Simulation summary

According to r2SCAN+rVV10, Ir<sub>Hf</sub> in scheelite-type HfGeO<sub>4</sub> (1 in 10) has a substitution energy of 11.9 eV.
At the r2SCAN level, Fe<sub>Co</sub> in hexagonal Co<sub>3</sub>N (1 in 18) shows a density of states within about 0.4 eV of the Fermi level of 0.886 states/eV per atom, a spin polarisation near the Fermi level of -62.24 %, a net spin moment of the cell of 23.61 μB and a largest spin moment on one atom of 2.871 μB.
According to r2SCAN, monoclinic Sc<sub>8</sub>PdCu<sub>2</sub> (space group C2/m, No. 12) has a lattice constant a of 16.01 Å, a lattice constant b of 4.736 Å and a lattice constant c of 6.320 Å.
According to mBEEF, the (311) surface of CaTl3 (space group Pm-3m) (8.6 Å film) has a work function of 3.4 eV.
At the r2SCAN level, Ge<sub>Nb</sub> in B-Nb<sub>2</sub>O<sub>5</sub> (space group C2/c, No. 15) (1 in 8) (remark: doubtful) shows a calculated widest gap near the Fermi level of 2.168 eV. In the lab, undoped Nb2O5 (phase not stated) shows a band gap of 3.41 eV.
According to HSE06, Se<sub>As</sub> (4-fold site) in orthorhombic Ba<sub>3</sub>PAs (space group Cmmm, No. 65) (1 in 6) has a calculated widest gap near the Fermi level of 0.215 eV and a calculated gap between filled and empty levels of 0.000 eV.
At the PBEsol level, monoclinic Pd<sub>3</sub>Au<sub>2</sub>SnAs<sub>2</sub> (space group Cm, No. 8) (remark: doubtful: the cell and its end members may not have kept one structure) shows an energy of mixing from Au5SnAs2 and Pd5SnAs2 in the Immm structure of -9.639 meV/atom.
At the r2SCAN level, the (10-10) surface of Y3PBi2 (space group P-3m1) (10.9 Å film) (remark: doubtful: it includes the strain energy of another functional's geometry) shows a surface energy of 1.3 J/m2.
At the r2SCAN level, tetragonal CdZnGeSe<sub>4</sub> (space group I-4, No. 82) shows a calculated widest gap near the Fermi level of 1.313 eV and a calculated gap between filled and empty levels of 1.313 eV.
At the r2SCAN level, cubic ScAuZnIn (110) (space group F-43m, No. 216) (11.7 Å film) shows a density of states within about 0.2 eV of the Fermi level of 0.402 states/eV per atom.
At the r2SCAN level, monoclinic In<sub>6</sub>Al<sub>2</sub>N<sub>4</sub>As<sub>3</sub>P (space group Cm, No. 8) shows a density of 5.010 g/cm³, a mean distance to the nearest neighbour of 2.166 Å, a lattice constant a of 12.52 Å, a lattice constant b of 7.547 Å, a lattice constant c of 9.011 Å and a β of the conventional cell of 124.8 °.
At the r2SCAN level, trigonal Ta<sub>2</sub>MoAl<sub>8</sub>Ni (space group P3m1, No. 156) shows a lattice constant a of 5.107 Å, a lattice constant c of 7.900 Å, a density of 6.815 g/cm³, a mean distance to the nearest neighbour of 2.564 Å and a mean distance from Ta to its 16 nearest neighbours of 2.940 Å.
According to r2SCAN, Ga<sub>Hg</sub> (site 2 of 3) in triclinic CdHgSeTe (space group P1, No. 1) (1 in 9) has a lattice constant a of 4.542 Å, a lattice constant b of 8.964 Å, a lattice constant c of 9.990 Å, a mean distance from the doped site to its 4 nearest neighbours of 2.520 Å and a change in volume per atom of -0.414 %.
At the PET-MAD-S 1.6 (machine-learned potential) level, HfTa2Rh3Zn6 (space group Cmm2) shows a shear modulus (Hill average) of 52.62 GPa, a Young's modulus (Hill average) of 139.3 GPa, a highest zone-centre vibration of the computed cell of 212.7 cm⁻¹, an energy of mixing from TaRhZn2 and HfRhZn2 in the P4mm structure of 12.71 meV/atom, a Poisson's ratio (Hill average) of 0.324 and a longitudinal speed of sound in a polycrystal of 4.207 km/s.
According to HSE06, a (100) slab of BaTiNiAs<sub>2</sub> (about 12 Å thick, with Zr for the outermost Ti) (remark: doubtful) has a calculated band gap of 0.6 eV.
According to r2SCAN, Ir<sub>Co</sub> in cubic MnCo<sub>2</sub>Al (space group Fm-3m, No. 225) (1 in 16) (remark: doubtful: it includes the strain energy of another functional's geometry) has a substitution energy of -0.8 eV.
At the PET-OMat-S (machine-learned potential) level, orthorhombic Cd<sub>25</sub>Fe<sub>2</sub>S<sub>27</sub> (space group Imm2, No. 44) (close pair) shows an interaction energy of the pair (negative for attraction) of -0.254 eV.
According to SevenNet-l3i5 (machine-learned potential), Ge<sub>i</sub><sup>0</sup> in tetragonal BeCu<sub>2</sub>GeTe<sub>4</sub> (space group I-4, No. 82) (40-atom cell, from the pure elements) has a formation energy of 1.3 eV.
According to optB88-vdW, Al<sub>i</sub><sup>0</sup> in tetragonal Y<sub>2</sub>Cu<sub>3</sub>Zn<sub>4</sub>Al (space group P-4m2, No. 115) (40-atom cell, from the pure elements) (remark: doubtful: it includes the strain energy of another functional's geometry) has a formation energy of 0.9 eV.
At the rev-vdW-DF2 level, orthorhombic Hf<sub>2</sub>TaNbGe<sub>2</sub> (001) (space group Immm, No. 71) (22.0 Å film) shows a work function of 3.5 eV.
At the PBEsol level, tetragonal Nb<sub>2</sub>MoW<sub>3</sub>Cr<sub>2</sub>N<sub>4</sub> (space group I4mm, No. 107) shows a density of states within about 0.4 eV of the Fermi level of 0.499 states/eV per atom, a spin polarisation near the Fermi level of 21.91 %, a largest spin moment on one atom of 1.866 μB and an energy of mixing from NbMo2CrN2 and NbW2CrN2 in the P4mm structure of -4.470 meV/atom.
At the SOGGA level, tetragonal Nb<sub>4</sub>N<sub>3</sub> shows a density of states within about 0.4 eV of the Fermi level of 0.406 states/eV per atom.
At the LDA level, Co substituting for Li in CsLiHgSe2 (space group I-4m2) (1 in 5) (remark: doubtful: the moment doesn't fit the electron count, so bands are partly filled on this k-mesh) shows a calculated gap between filled and empty levels of 0.000 eV.
At the r2SCAN level, Bi<sub>Nb</sub> (site 5 of 5) in monoclinic Nb<sub>5</sub>CrCN<sub>5</sub> (space group Pm, No. 6) (1 in 10) (remark: not the ground state) shows a substitution energy of 6.5 eV.